hexagonal Li$_3$P by hybrid DFT (HSE06) → calculated E$_g$^dir 2.82 eV
tetragonal ZrMgN$_2$ [I4$_1$/amd, tetragonal] by r2SCANh → calculated E$_g$^dir 1.62 eV, calculated E$_g$ (with SOC) 1.60 eV, volumetric mass density 5.24 g/cm3, E$_{compound}$ − E$_{competing}$ phases -123 meV atom⁻¹
orthorhombic BeCd$_4$Te$_5$ [Imm2, orthorhombic] by hybrid DFT (HSE06) → calculated E$_g$^dir 1.83 eV
orthoferrite SmFeO3 [Pnma] by r2SCAN+rVV10 (remark: 4f levels left out) → calculated E$_g$^dir 1.66 eV; vs expt.: optical gap 2.06 eV
BaAs2P [C2/m] by hybrid DFT (HSE06) → calculated E$_g$^dir 1.44 eV
monoclinic WHfO$_4$ [P2/c, monoclinic] by hybrid DFT (HSE06) → calculated E$_g$^dir 1.67 eV, calculated E$_g$ (with SOC) 1.37 eV
cubic FeMg$_2$H$_6$ [Fm-3m, cubic] by hybrid DFT (HSE06) → calculated E$_g$^dir 4.25 eV
orthorhombic VTi$_2$O$_4$ [Imma, orthorhombic] by HSEsol → calculated E$_g$^dir 1.82 eV, volumetric mass density 4.62 g/cm3, E$_{compound}$ − E$_{competing}$ phases 54 meV atom⁻¹